Computed values

Q: What does r2SCAN+rVV10 give for an unsupported 8-cation-layer Hf₀.₅Zr₀.₅O₂ (112) slab cleaved from the tetragonal P42/nmc phase (indices defined for lattice constants 3.6, 3.6, 5.2 Å, hafnium and zirconium occupying alternate planes, double-sided adsorption with 2 H₂O per side in a 37 Å² cell) (remark: not checked against measurements; it may have no barrier to the lower form; only metastable)?
A: The layer-averaged bond length for cation layer 1 (layer 1 outermost, both faces averaged) is 2.118 Å, the layer-averaged bond length for cation layer 2 (layer 1 outermost, both faces averaged) is 2.118 Å, the layer-averaged bond length for cation layer 3 (layer 1 outermost, both faces averaged) is 2.184 Å and the layer-averaged bond length for cation layer 4 (layer 1 outermost, both faces averaged) is 2.147 Å.

Task: estimate the ωB97X-D3(BJ) result for gaseous Fe(CO)3(PH3)⁻ (doublet, anion of: tricarbonyl(phosphine)iron).
Answer: maximum C-Fe-P angle 116 deg

Task: estimate the r2SCAN-D4//ωB97X-D3(BJ) result for electron ionization of gaseous WBr with loss of a neutral bromine atom to leave W⁺ + 2e⁻ (remark: not checked against measurements; includes a large, rough spin-orbit shift).
Answer: minimum energy thermochemically required for the reaction at 0 K 11.56 eV

Q: What does HSE06 on r2SCAN geometries give for an O atom (bonded to 2 Ga and 1 Zn at 1.83 to 1.94 Å) in low-density amorphous InGaZnO₄ (5.24 g/cm³) (pristine, quenched model 6) (remark: such values missed their lab check; a learned potential made the glass)?
A: The nuclear quadrupole coupling constant C_Q of ¹⁷O is 5.53 MHz.

Q: What does HSE give for an oxygen vacancy (V_{O}) in HfO₂ in Pca2₁, no. 29 (most favourable atomic arrangement for each defect charge) (remark: its two charges lie on unlike sites or axes; not checked against measurements)?
A: The double donor level (2+/+) above E_v is 3.72 eV, the pressure coefficient of the (+2/+1) transition level relative to the valence band maximum is -11 meV/GPa and the pressure coefficient of the (+2/+1) transition level relative to the conduction band, as depth below the CBM is 20 meV/GPa.

Task: estimate the r2SCAN+rVV10 result for the band of the antisymmetric deformation of CH3 bonded to N (mixed with the antisymmetric deformation of CH3 bonded to C; 6 modes per cell) at the reacting site after the step Si-H* + Hf(NEtMe)4 → Si-Hf(NEtMe)3* + HNEtMe on Si(100)-(2×1), with one H on each dimer atom (1.2 nm² cell) (remark: the product may have lower forms).
Answer: minimum harmonic wavenumber among the band's modes 1428 cm-1 and upper end of the band's harmonic frequency range 1499 cm-1

Task: estimate the rev-vdW-DF2//r2SCAN+rVV10 result for the F₂ adsorption complex on an amorphous SiO₂ surface carrying Si-CH₃ groups (4.1 groups/nm²) (coverage 0.69 per nm², reacted: split into F (on Si) and CH3F (with CH3 from the surface, unbound), 1 F-F bond opened) (remark: not checked against measurements; one small patch, and a learned potential made the glass; other products may be lower).
Answer: reactive adsorption energy from the gas (negative if exothermic) -6.17 eV

Task: estimate the RPBE on r2SCAN geometries result for dissolved Ru in HfB2 in P6/mmm (rich limits set by the pure elements or spontaneous vacancies, ignoring other compounds) (remark: not checked against measurements; may not be converged with the cell's size; this route is in doubt).
Answer: activation energy for interstitial diffusion at equilibrium under Hf-rich conditions, referenced to the most stable site 7.50 eV and activation energy for interstitial diffusion at equilibrium under B-rich conditions, referenced to the most stable site 10.43 eV